Simulation summary

r2SCAN+rVV10 predicts that the etch step (*Si)(*SiH)2SiH + HF(g) + NH3(g) → (*Si)(*SiH)2SiF + H2(g) + NH3(g) (HF replacing H, with NH3 as the proton's relay) on Si(110) with a monolayer of H (one on each outermost Si atom) (in-plane cell area of 1.25 nm²) has a ΔE_ZPE, adsorbed reactant to TS of -0.02 eV, a zero-point vibrational energy (ZPVE) contribution to the transition state energy relative to isolated reactants of 0.12 eV, an E_coads(with ZPE) − E_coads(without ZPE) for both molecules before reaction of 0.15 eV and a zero-point energy correction to the reaction energy from separated reactants to separated products of -0.12 eV.
r2SCAN+rVV10 gives the reaction O-SiMe(OMe)2* + H2O → O-SiMe(OH)(OMe)* + MeOH (co-reactant's ligand exchange; following O-H* + SiMe(OMe)3 → O-SiMe(OMe)2* + MeOH; the grafted Si is bonded to one O of the surface) on OH-terminated amorphous SiO₂ (4.1 OH/nm²) (surface supercell of 1.45 nm²) (remark: one patch of a glass that a learned potential made) a change in activation energy on including ZPE, with the adsorbed state as the initial state of -0.05 eV, a zero-point vibrational energy (ZPVE) correction to the TS energy, relative to the separated reactants of 0.05 eV, a ZPE contribution to the adsorption energy of the precursor state before reaction of 0.10 eV and a zero-point energy correction to the reaction energy from the separated reactants to the separated products of 0.05 eV.